DFT results

InScC [R-3m, rhombohedral] / SevenNet-0 (machine-learned potential) (remark: doubtful: it relaxed to a cell whose proportions differ from the given one's by over 8%) / formation energy per atom 0.08 eV per atom
NaKCsSb [P-3m1, trigonal] / r2SCAN+D3(BJ) (remark: doubtful: it includes the strain energy of another functional's geometry) / formation energy per atom -0.58 eV per atom
SnHfGe2O7 [C2] / r2SCAN+D3(BJ)-ATM / formation energy per atom -2.24 eV per atom
Zr2VC3 [I4/mmm] / DFT (r2SCAN) / formation energy per atom -0.73 eV per atom
Pd2NaH [Fd-3m, cubic] / rSCAN (remark: doubtful: it includes the strain energy of another functional's geometry) / formation energy per atom -0.19 eV per atom
ordered Fr3SeI0.5Br0.5 [P-6m2, hexagonal] / DFT (r2SCAN) / formation energy per atom -1.35 eV per atom
ZrSr2Ba4O8 [I4/mmm, tetragonal] / DFT (PBEsol) / formation energy per atom -2.85 eV per atom
Ru5NiPd2 [I4/mmm, tetragonal] / PET-OMat-S (machine-learned potential) / formation energy per atom 0.21 eV per atom
Al3PAs2 [I4/mmm, tetragonal] / MACE-MPA-0 (machine-learned potential) / formation energy per atom -0.25 eV per atom
ordered Cd0.125Hg0.125Zn0.75Se [P3m1, trigonal] / DFT (PBEsol) / formation energy per atom -0.58 eV per atom
ScCs2FrF6 [I4/m, tetragonal] / DFT (r2SCAN) / formation energy per atom -3.53 eV per atom
Zr2TaSiC4 [P3m1] / hybrid DFT (HSE06) / formation energy per atom -0.09 eV per atom